Simulation summary

At the ωB97M-V/SMD//B3LYP-D4 with 12 explicit outer waters level, the aqueous equilibrium [Ce(C2O4)2(H2O)4]⁻ + C2O4²⁻ ⇌ [Ce(C2O4)3(H2O)2]³⁻ + 2 H2O (ligand, in any protonation state: oxalate) (remark: this method missed its lab check; the method's mean absolute error on like measurements is 2.5 log units) shows a log10 of the binding constant at 25 °C of 4.0 and a standard Gibbs energy of reaction at 25 °C of -23.0 kJ/mol. At the ωB97M-V/SMD//B3LYP-D4 with 12 explicit outer waters level, NH3 binding to [Rh(H2O)6]³⁺ in water (giving [Rh(NH3)(H2O)5]³⁺ + H2O) (remark: this method missed its lab check; the method's mean absolute error on like measurements is 2.5 log units) shows a log10 of the binding constant at 25 °C of 12.0 and a standard Gibbs energy of reaction at 25 °C of -68.5 kJ/mol. At the r2SCAN-D4/SMD//B3LYP-D4 with 12 explicit outer waters level, the reaction [Al(C6H4O2)2(H2O)2]⁻(aq) + C6H4O2²⁻(aq) ⇌ [Al(C6H4O2)3]³⁻(aq) + 2 H2O (ligand, in any protonation state: catecholate) (remark: the same calculation in ωB97M-V/SMD missed its lab check; the method's mean absolute error on like measurements is 2.9 log units) shows a log10 of the binding constant at 25 °C of 9.5. According to ωB97M-V/SMD//B3LYP-D4 with no outer waters, the reaction of aqueous [CeF2(H2O)7]2+ with F- to form [CeF3(H2O)5]+ and 2 H2O (remark: this method missed its lab check; the method's mean absolute error on like measurements is 9.3 log units) has a log10 of the binding constant at 25 °C of 25.1 and a standard Gibbs energy of reaction at 25 °C of -143.4 kJ/mol. According to PBE0-D3(BJ)/SMD//B3LYP-D4 with 12 explicit outer waters, the solution equilibrium [Sc(H2O)7]^3+ + C10H12N2O8^4- <=> [Sc(C10H12N2O8)(H2O)]^- + 6 H2O (water as solvent) (ligand, in any protonation state: ethylenediaminetetraacetate) (remark: the same calculation in ωB97M-V/SMD missed its lab check; the method's mean absolute error on like measurements is 3.3 log units; a structure keeps a stray imaginary mode) has a log10 of the binding constant at 25 °C of 45.2. According to ωB97M-V/SMD//B3LYP-D4 with no outer waters, C6H5N3 binding to [In(C6H5N3)(H2O)5]³⁺ in water (giving [In(C6H5N3)2(H2O)4]³⁺ + H2O) (ligand, in any protonation state: benzotriazole) (remark: this method missed its lab check; the method's mean absolute error on like measurements is 9.3 log units) has a log10 of the binding constant at 25 °C of 1.3 and a standard Gibbs energy of reaction at 25 °C of -7.4 kJ/mol. According to r2SCAN-D4/SMD//B3LYP-D4 with 12 explicit outer waters, the aqueous equilibrium [VO(H2O)5]²⁺ + C2H6O7P2²⁻ ⇌ [VO(C2H6O7P2)(H2O)3] + 2 H2O (ligand, in any protonation state: 1-hydroxyethane-1,1-diphosphonate) (remark: the same calculation in ωB97M-V/SMD missed its lab check; the method's mean absolute error on like measurements is 2.9 log units; a structure keeps a stray imaginary mode) has a log10 of the binding constant at 25 °C of 8.1. At the DLPNO-CCSD(T)/CBS//B3LYP-D4 plus ωB97M-V/SMD solvation with no outer waters level, [Pd(C3H4N2)(H2O)3]²⁺(aq) + C3H4N2(aq) ⇌ [Pd(C3H4N2)2(H2O)2]²⁺(aq) + H2O (ligand, in any protonation state: pyrazole) (remark: the same calculation in ωB97M-V/SMD missed its lab check; the method's mean absolute error on like measurements is 9.5 log units) shows a log10 of the binding constant at 25 °C of 9.8. According to r2SCAN-D4/SMD//B3LYP-D4 with 12 explicit outer waters, the aqueous ligand substitution [Ce(H2O)8]³⁺ + C2H6O2 → [Ce(C2H6O2)(H2O)6]³⁺ + 2 H2O (ligand, in any protonation state: ethylene glycol) (remark: the same calculation in ωB97M-V/SMD missed its lab check; the method's mean absolute error on like measurements is 2.9 log units; Ce's f orbital was held fixed, which can move it by several kJ/mol) has a log10 of the binding constant at 25 °C of 2.8. At the PBE0-D3(BJ)/SMD//B3LYP-D4 with no outer waters level, the aqueous equilibrium [Ni(C5H7O2)(H2O)4]⁺ + C5H7O2⁻ ⇌ [Ni(C5H7O2)2(H2O)2] + 2 H2O (ligand, in any protonation state: acetylacetonate) (remark: the same calculation in ωB97M-V/SMD missed its lab check; the method's mean absolute error on like measurements is 10.0 log units) shows a log10 of the binding constant at 25 °C of 11.4. According to r2SCAN-D4/SMD//B3LYP-D4 with 12 explicit outer waters, the aqueous ligand substitution [Ir(H2O)6]³⁺ + C2H7NO → [Ir(C2H7NO)(H2O)4]³⁺ + 2 H2O (ligand, in any protonation state: ethanolamine) (remark: the same calculation in ωB97M-V/SMD missed its lab check; the method's mean absolute error on like measurements is 2.9 log units) has a log10 of the binding constant at 25 °C of 11.4. According to ωB97M-V/SMD//B3LYP-D4 with 12 explicit outer waters, the aqueous equilibrium [Sc(C3H2O4)(H2O)4]⁺ + C3H2O4²⁻ ⇌ [Sc(C3H2O4)2(H2O)2]⁻ + 2 H2O (ligand, in any protonation state: malonate) (remark: this method missed its lab check; the method's mean absolute error on like measurements is 2.5 log units) has a log10 of the binding constant at 25 °C of 4.4 and a standard Gibbs energy of reaction at 25 °C of -25.3 kJ/mol. At the ωB97M-V/SMD//B3LYP-D4 with 12 explicit outer waters plus a DLPNO-CCSD(T) correction found without them level, the aqueous equilibrium [Sc(H2O)7]³⁺ + Cl⁻ ⇌ [ScCl(H2O)5]²⁺ + 2 H2O (remark: the same calculation in ωB97M-V/SMD missed its lab check; the method's mean absolute error on like measurements is 2.3 log units) shows a log10 of the binding constant at 25 °C of -0.4.